Relaxed structures from a DFT study of Al on Si's site next to Al on Si's site in SiO2 (P3221)

They can include metastable forms and reference structures, such as a clean host or a free molecule. Learned potentials proposed many of the starting structures, and made any amorphous part.

A periodic cell (Al2O96Si46, charge -1, net moment 1 μB), relaxed in r2SCAN:
144
Lattice="-12.2978 4.2601 0 -2.4596 -12.7802 0 7.3787 4.2601 10.8319" pbc="T T T"
Si -8.491 -6.255 0.014
Si -10.997 -2.008 0
Si -1.194 -1.987 0.021
O -4.604 -10.299 0.501
O -7.001 -6.018 0.592
O -2.148 -6.029 0.61
O -11.765 -5.892 0.64
O -9.538 -1.758 0.644
O -7.091 2.481 0.626
O -4.633 -1.76 0.661
O -12.028 2.514 0.652
O -4.616 1.774 1.137
O -1.987 -11.133 1.247
O -9.394 -6.775 1.248
O -4.578 -6.751 1.198
O -11.988 -2.498 1.173
O -7.085 -2.508 1.154
O -2.191 -2.505 1.186
O -9.559 1.756 1.152
Al -3.669 -10.886 1.812
Si -10.892 -6.503 1.815
Si -6.056 -6.534 1.8
Si -1.161 -6.524 1.792
Si -8.536 -2.257 1.809
Si -3.656 -2.3 1.834
Si -11.009 2.023 1.804
Si -6.069 1.999 1.782
O -11.473 -7.897 2.407
O -6.596 -7.921 2.416
O -4.182 -3.716 2.411
O -1.793 0.41 2.428
O -6.582 0.614 2.435
O -1.656 -7.892 2.467
O -9.048 -3.636 2.465
O 0.777 -3.617 2.46
O -1.102 -5.38 2.939
O -6.021 3.118 2.95
O -6.046 -5.436 2.992
O -8.459 -1.132 2.968
O 1.378 -1.109 2.953
O -3.457 -9.717 3.051
O -10.835 -5.467 3.066
O -3.654 -1.276 3.083
Si -7.526 -8.53 3.589
Si -2.585 -8.531 3.632
Si -5.099 -4.288 3.615
Si -0.163 -4.256 3.607
Si -2.688 -0.089 3.631
Si -7.512 0.008 3.608
Si -9.974 4.305 3.566
Si -9.945 -4.269 3.652
O -8.444 -7.376 4.245
O -3.543 -7.377 4.246
O -8.441 1.162 4.246
O 1.4 1.201 4.207
O -10.904 -3.137 4.282
O -6.013 -3.126 4.26
O -1.094 -3.122 4.27
O -3.615 1.085 4.264
O -4.129 3.617 4.743
O -9.065 3.674 4.748
O -1.618 -9.071 4.826
O -8.979 -4.85 4.813
O -4.164 -4.893 4.788
O 0.776 -4.893 4.759
O -6.58 -0.618 4.768
O -1.769 -0.648 4.85
Si -8.497 -6.266 5.418
Si -3.616 -6.274 5.415
Si 1.31 -6.26 5.426
Si -6.069 -2.002 5.424
Si -1.178 -2.015 5.446
Si -3.638 2.226 5.403
Si -8.535 2.299 5.394
Si 1.321 2.284 5.404
O -2.151 -6.018 6.037
O -7.082 2.582 6.032
O -7.033 -6.056 6.053
O -4.611 -1.775 6.076
O -9.534 -1.742 6.066
O 0.286 -1.738 6.066
O -2.179 2.451 6.054
O 2.78 2.473 6.064
O 0.301 1.75 6.544
O -4.59 -6.801 6.596
O 0.305 -6.748 6.592
O -2.149 -2.561 6.618
O -7.083 -2.483 6.585
O 2.755 -2.471 6.551
O -4.647 1.784 6.587
O -7.049 6.01 6.575
Si -6.053 -6.562 7.232
Si -1.162 -6.509 7.216
Si -3.613 -2.295 7.241
Si -8.535 -2.234 7.245
Si 1.305 -2.242 7.216
Si -6.113 2.033 7.207
Si -1.153 1.974 7.205
Si 3.789 1.98 7.22
O 0.774 -3.627 7.846
O -6.697 0.659 7.789
O -1.682 -7.888 7.867
O 3.235 -7.883 7.877
O -4.145 -3.685 7.851
O -1.652 0.595 7.881
O 3.276 0.597 7.874
O -4.148 4.842 7.864
O -6 -5.459 8.401
O -1.124 -5.369 8.357
O 3.805 -5.367 8.392
O -3.527 -1.169 8.402
O 1.383 -1.132 8.39
O -6.043 3.126 8.399
O -1.078 3.107 8.36
O 3.845 3.101 8.376
Si 2.283 -8.506 9.025
Si -5.103 -4.268 9.026
Si -0.173 -4.24 9.007
Si -2.596 -0.018 9.046
Si 2.316 0.013 9.037
Si -7.579 0.072 9.026
Si -5.092 4.259 9.04
Si -0.164 4.26 9.018
O 1.285 -7.39 9.616
O -6.038 -3.117 9.6
O 3.74 -3.021 9.596
O 1.373 1.176 9.64
O -1.098 -3.087 9.652
O -3.533 1.142 9.661
O -6.018 5.412 9.685
O -1.117 5.392 9.658
O -4.149 -4.88 10.187
O 0.736 -4.874 10.167
O -1.661 -0.61 10.225
O 3.218 -0.566 10.245
O -6.63 -0.41 10.199
O -4.153 3.635 10.197
O 0.764 3.653 10.195
O 5.659 3.651 10.204
Si 1.308 -6.256 10.785
Si 3.753 -1.978 10.827
Al -5.93 -1.857 10.772
Si 1.297 2.27 10.829
Si -1.175 6.518 10.821

A periodic cell (Al2O96Si46, charge +1, net moment 1 μB), relaxed in HSEsol:
144
Lattice="-12.3311 4.2716 0 -2.4662 -12.8149 0 7.3987 4.2716 10.8366" pbc="T T T"
Si -8.59 2.201 0.047
Si -1.239 -1.953 0.073
Al -13.587 -5.99 0.189
O -4.744 -10.409 0.393
O -7.085 -6.115 0.567
O -2.189 -6.045 0.608
O -11.937 -6.047 0.685
O -9.54 -1.652 0.669
O -4.683 -1.725 0.684
O -7.161 2.423 0.729
O -12.118 2.574 0.721
O -9.496 -6.859 1.145
O -7.123 -2.52 1.12
O -12.007 -2.347 1.116
O -9.659 1.714 1.14
O -4.672 1.746 1.136
O -4.625 -6.742 1.157
O -2.249 -2.462 1.216
Al -3.976 -11.073 1.71
Si -1.125 -6.403 1.749
O -2.214 -10.599 1.77
Si -10.904 -6.609 1.839
Si -6.103 -6.563 1.76
Si -3.722 -2.293 1.845
Si -8.547 -2.227 1.799
Si -11.077 2.026 1.821
Si -6.095 1.978 1.845
O -6.558 -7.965 2.407
O -4.257 -3.707 2.386
O -9.104 -3.604 2.42
O -3.1 -9.692 2.522
O -11.502 -7.942 2.465
O -1.472 -7.809 2.469
O 0.726 -3.585 2.511
O -6.558 0.611 2.537
O -1.838 0.408 2.613
O -10.893 -5.43 2.92
O -6.121 -5.443 2.917
O -1.144 -5.306 2.916
O -8.43 -1.153 2.986
O 1.404 -1.114 2.95
O -5.985 3.133 2.962
O -3.712 -1.299 3.116
Si -7.474 -8.573 3.587
Si -2.369 -8.51 3.563
Si -5.126 -4.36 3.57
Si -9.981 -4.265 3.588
Si -9.962 4.231 3.627
Si -0.18 -4.252 3.655
Si -7.488 -0.048 3.67
Si -2.78 -0.164 3.767
O -3.55 -7.65 4.206
O -8.346 -7.407 4.261
O -10.954 -3.187 4.26
O 1.452 1.08 4.309
O -5.984 -3.263 4.366
O -1.099 -3.174 4.402
O -3.679 1.027 4.373
O -8.409 1.072 4.358
O -4.124 -5.105 4.586
O -1.539 -9.249 4.681
O 0.776 -4.965 4.731
O -9.054 -4.932 4.714
O -9.009 3.591 4.734
O -4.047 3.582 4.699
O -6.557 -0.729 4.784
O -1.848 -0.73 4.945
Si -3.655 -6.439 5.323
Si -8.499 -6.278 5.395
Si 1.302 -6.323 5.401
Si 1.391 2.215 5.436
Si -6.07 -2.093 5.469
Si -8.522 2.242 5.452
Si -3.635 2.221 5.452
Si -1.205 -2.062 5.559
O -2.184 -6.235 5.922
O -9.578 -1.828 6.048
O -2.144 2.404 6.03
O -7.093 -5.929 6.09
O -4.623 -1.843 6.12
O 0.254 -1.736 6.143
O 2.829 2.478 6.078
O -7.094 2.562 6.108
O -4.673 -6.779 6.525
O -7.05 5.995 6.519
O 0.283 -6.799 6.551
O -7.11 -2.508 6.631
O 2.747 -2.465 6.576
O 0.335 1.821 6.57
O -2.18 -2.582 6.736
O -4.628 1.891 6.664
Si -1.184 -6.549 7.15
Si -6.085 -6.438 7.235
Si -8.569 -2.213 7.241
Si -1.122 2.023 7.217
Si 3.855 1.964 7.211
Si -3.627 -2.201 7.327
Si 1.314 -2.223 7.257
Si -6.093 2.113 7.281
O -1.666 -7.875 7.908
O 0.801 -3.608 7.887
O 3.305 0.61 7.872
O -6.62 0.743 7.917
O -1.562 0.666 7.949
O -4.185 5.037 7.901
O 3.271 -7.816 7.999
O -4.207 -3.454 8.135
O -1.183 -5.306 8.168
O 3.816 -5.274 8.297
O -1.087 3.196 8.316
O -5.969 -5.311 8.399
O 1.416 -1.103 8.408
O -3.545 -0.97 8.352
O 3.975 3.076 8.356
O -6.026 3.248 8.42
Si -0.239 -4.251 8.926
Si 2.342 0.048 9.037
Si -7.65 0.152 9.003
Si -0.157 4.295 9.026
Si 2.287 -8.529 9.05
Si -2.563 0.08 9.061
Si -5.091 4.385 9.058
Si -5.082 -4.241 9.201
O 1.177 -7.498 9.589
O -1.151 -3.106 9.593
O 3.72 -2.959 9.574
O 1.412 1.214 9.632
O -3.462 1.246 9.698
O -1.104 5.416 9.679
O -6.037 5.492 9.741
O 0.58 -4.982 10.095
O -6.001 -3.203 10.117
O -1.718 -0.638 10.232
O -6.827 -0.412 10.246
O 0.743 3.657 10.194
O -4.102 3.759 10.164
O -4.127 -4.93 10.276
O 3.233 -0.519 10.254
O 5.644 3.721 10.286
Si 1.154 -6.341 10.708
Si -1.152 -2.034 10.787
Si 3.736 -1.935 10.817
Si 1.29 2.287 10.826
Si -3.57 2.394 10.817

A periodic cell (Al2O96Si46), relaxed in HSEsol:
144
Lattice="-12.3311 4.2716 0 -2.4662 -12.8149 0 7.3987 4.2716 10.8366" pbc="T T T"
Si -6.089 -10.664 0.031
Si -8.504 -6.313 0.014
Si -6.089 -2.015 0.017
Si -10.954 -1.859 0.056
Si -8.607 2.11 0.186
O -11.763 -6 0.573
O -7.025 -6.018 0.569
O -2.169 -6.033 0.584
O -11.996 2.415 0.57
O -4.643 -10.454 0.676
O -4.636 -1.804 0.664
O -9.536 -1.596 0.755
O -7.136 2.354 0.764
O -2.133 -11.167 0.896
O -4.603 -6.79 1.106
O -2.156 -2.526 1.098
O -7.111 -2.486 1.17
O -12.007 -2.33 1.17
O -4.636 1.67 1.179
O -9.401 -6.773 1.264
O -9.612 1.53 1.311
Si -3.484 -10.911 1.708
Si -6.049 -6.516 1.75
Si -10.905 -6.517 1.798
Si -1.163 -6.476 1.757
Si -3.584 -2.255 1.793
Si -11.07 1.986 1.829
Si -8.538 -2.213 1.857
Si -6.055 1.929 1.867
O -11.48 -7.875 2.443
O -6.604 -7.866 2.42
O -1.579 -7.899 2.369
O -9.089 -3.6 2.444
O -4.071 -3.603 2.518
O -1.492 0.581 2.523
O 0.585 -3.523 2.584
O -6.54 0.573 2.57
O -3.356 -9.736 2.816
O 1.382 -1.053 2.848
O -5.966 -5.371 2.877
O -1.196 -5.384 2.947
O -3.466 -1.09 2.892
O -10.9 -5.41 2.976
O -5.939 3.097 2.957
O -8.438 -1.156 3.061
Si -2.513 -8.563 3.498
Si -10.003 4.318 3.538
Si -7.515 -8.534 3.567
Si -9.982 -4.266 3.609
Si -5.045 -4.279 3.604
Si -2.528 0.001 3.608
Si -0.297 -4.279 3.687
Si -7.521 -0.006 3.697
O -3.48 -7.441 4.135
O -8.525 -7.457 4.199
O -3.449 1.171 4.217
O 1.396 1.172 4.206
O -5.982 -3.156 4.274
O -10.906 -3.146 4.292
O -8.438 1.149 4.322
O -1.267 -3.255 4.466
O -1.601 -9.137 4.695
O -9.029 -4.919 4.731
O -9.134 3.644 4.709
O -4.079 3.674 4.706
O -4.173 -4.983 4.76
O 0.69 -4.952 4.761
O -6.612 -0.655 4.849
O -1.775 -0.716 4.851
Si -3.634 -6.385 5.337
Si -8.578 -6.331 5.346
Si 1.258 -6.296 5.426
Si -6.187 -2.075 5.44
Si -8.599 2.316 5.419
Si -3.624 2.282 5.372
Si 1.33 2.292 5.358
Si -1.304 -2.078 5.559
O -7.098 -6.167 5.933
O 2.765 2.494 6.047
O -2.232 -6.1 6.074
O -9.668 -1.701 6.129
O -2.225 2.49 6.129
O -7.182 2.661 6.093
O -4.791 -1.854 6.207
O 0.143 -1.858 6.203
O -4.662 -6.963 6.432
O -4.731 1.786 6.428
O -7.25 -2.592 6.51
O 2.681 -2.451 6.531
O 0.282 1.845 6.494
O -7.117 6.021 6.517
O 0.238 -6.823 6.553
O -2.346 -2.493 6.758
Si -6.111 -6.7 7.079
Si -1.189 -6.536 7.221
Si -8.638 -2.242 7.238
Si -6.143 2.036 7.153
Si 3.774 1.982 7.189
Si -1.13 2.058 7.22
Si 1.275 -2.266 7.276
Si -3.738 -1.998 7.363
O -6.739 0.647 7.679
O -4.196 4.756 7.736
O 3.233 0.62 7.849
O 3.184 -7.889 7.883
O -1.527 0.682 7.947
O -1.684 -7.866 7.956
O 0.867 -3.65 7.978
O -6.029 -5.583 8.208
O -1.082 -5.357 8.311
O -3.631 -0.74 8.303
O 3.874 -5.417 8.396
O 1.369 -1.113 8.39
O -5.971 3.022 8.418
O 3.872 3.077 8.362
O -1.054 3.178 8.369
O -4.305 -3.152 8.505
Si 2.312 -8.597 9.027
Si 2.312 0.018 9.028
Si -7.561 0.081 8.951
Si -5.066 4.223 8.981
Si -0.113 -4.318 9.065
O -5.614 -2.851 9.14
Si -2.519 0.131 9.081
Si -0.144 4.284 9.084
Al -5.185 -4.592 9.215
O 3.804 -3.045 9.557
O -6.008 5.369 9.604
O 1.353 -7.526 9.728
O -1.053 -3.206 9.741
O 1.383 1.157 9.681
O -3.364 1.283 9.778
O -1.111 5.367 9.77
O -1.687 -0.718 10.149
O -6.555 -0.377 10.08
O 5.779 3.589 10.125
O 0.776 -5.032 10.197
O 3.245 -0.59 10.189
O 0.795 3.637 10.217
O -4.084 3.739 10.162
O -4.271 -5.045 10.522
Si 3.776 -1.993 10.774
Al -5.918 -1.779 10.768
Si 6.263 2.201 10.776

A periodic cell (Al2O96Si46, charge -1, net moment 1 μB), relaxed in HSEsol:
144
Lattice="-12.3311 4.2716 0 -2.4662 -12.8149 0 7.3987 4.2716 10.8366" pbc="T T T"
Si -8.52 -6.286 0.013
Si -11.038 -2.031 0.003
Si -1.208 -2.002 0.024
O -4.648 -10.339 0.515
O -2.182 -6.062 0.634
O -7.047 -6.038 0.612
O -11.823 -5.912 0.661
O -9.6 -1.771 0.673
O -4.682 -1.776 0.688
O -12.098 2.519 0.682
O -7.145 2.472 0.651
O -7.141 -2.508 1.124
O -9.622 1.773 1.122
O -4.662 1.785 1.105
O -2.019 -11.152 1.239
O -9.444 -6.788 1.227
O -4.62 -6.759 1.18
O -12.051 -2.505 1.153
O -2.231 -2.498 1.164
Al -3.708 -10.892 1.823
Si -10.925 -6.505 1.814
Si -6.081 -6.535 1.801
Si -1.169 -6.527 1.796
Si -3.678 -2.296 1.837
Si -8.568 -2.246 1.81
Si -11.049 2.048 1.804
Si -6.093 2.016 1.778
O -11.498 -7.885 2.429
O -6.607 -7.911 2.436
O -4.185 -3.702 2.435
O -1.799 0.444 2.45
O -1.646 -7.876 2.507
O -9.059 -3.61 2.496
O 0.792 -3.589 2.491
O -6.583 0.645 2.463
O -1.081 -5.362 2.907
O -8.456 -1.107 2.94
O 1.402 -1.081 2.924
O -6.014 3.15 2.92
O -3.437 -9.718 3.024
O -10.835 -5.459 3.044
O -6.046 -5.427 2.971
O -3.649 -1.262 3.066
Si -7.53 -8.556 3.584
Si -2.576 -8.552 3.64
Si -5.099 -4.302 3.618
Si -0.142 -4.267 3.609
Si -2.685 -0.092 3.636
Si -7.512 0.01 3.609
Si -9.986 4.32 3.566
Si -9.949 -4.282 3.657
O 1.424 1.185 4.228
O -8.444 -7.423 4.265
O -3.534 -7.422 4.276
O -10.907 -3.177 4.318
O -6.004 -3.155 4.286
O -1.067 -3.159 4.308
O -8.435 1.144 4.272
O -3.607 1.059 4.299
O 0.793 -4.946 4.728
O -6.587 -0.651 4.746
O -4.13 3.591 4.712
O -9.083 3.653 4.721
O -1.616 -9.124 4.815
O -8.984 -4.896 4.791
O -4.171 -4.94 4.767
O -1.76 -0.684 4.823
Si -8.527 -6.303 5.417
Si -3.636 -6.307 5.42
Si 1.306 -6.294 5.43
Si -6.09 -2.02 5.427
Si -3.659 2.219 5.406
Si -8.566 2.293 5.393
Si 1.311 2.274 5.408
Si -1.185 -2.034 5.452
O -7.085 -6.091 6.082
O -2.19 -6.041 6.063
O -9.593 -1.755 6.098
O -4.652 -1.786 6.102
O 0.258 -1.743 6.098
O -2.221 2.45 6.084
O 2.748 2.463 6.098
O -7.137 2.588 6.061
O 2.73 -2.472 6.523
O 0.263 1.752 6.517
O -7.104 6.027 6.542
O -4.634 -6.817 6.577
O 0.271 -6.758 6.569
O -2.182 -2.555 6.601
O -7.132 -2.479 6.561
O -4.696 1.806 6.565
Si -6.076 -6.568 7.239
Si -1.176 -6.51 7.217
Si -3.63 -2.288 7.244
Si -8.563 -2.225 7.248
Si 1.304 -2.233 7.219
Si -1.168 1.99 7.207
Si 3.792 1.995 7.221
Si -6.142 2.061 7.213
O -6.704 0.698 7.824
O -1.68 -7.873 7.897
O 3.261 -7.871 7.908
O -4.14 -3.668 7.872
O 0.787 -3.605 7.87
O -1.653 0.628 7.91
O 3.302 0.629 7.909
O -4.145 4.887 7.903
O -1.106 -5.355 8.33
O -1.055 3.137 8.334
O 3.887 3.133 8.346
O -5.993 -5.447 8.375
O 3.84 -5.356 8.369
O -3.519 -1.15 8.383
O 1.42 -1.115 8.371
O -6.043 3.167 8.38
Si 2.308 -8.528 9.026
Si -5.096 -4.278 9.025
Si -0.157 -4.25 9.005
Si 2.343 0.012 9.045
Si -7.587 0.076 9.032
Si -0.148 4.27 9.02
Si -2.592 -0.019 9.05
Si -5.092 4.272 9.05
O 1.306 -7.435 9.634
O -6.025 -3.153 9.631
O 3.766 -3.049 9.622
O -1.076 -3.117 9.678
O -3.523 1.121 9.692
O 1.398 1.154 9.667
O -6.012 5.407 9.72
O -1.102 5.374 9.689
O 0.748 -4.92 10.137
O -4.142 -4.928 10.156
O -1.662 -0.644 10.206
O 3.238 -0.595 10.234
O -6.65 -0.442 10.191
O -4.162 3.61 10.183
O 0.778 3.63 10.17
O 5.68 3.633 10.187
Si 1.3 -6.29 10.781
Si 3.756 -1.996 10.835
Al -5.939 -1.875 10.761
Si 1.29 2.26 10.831
Si -1.188 6.518 10.821
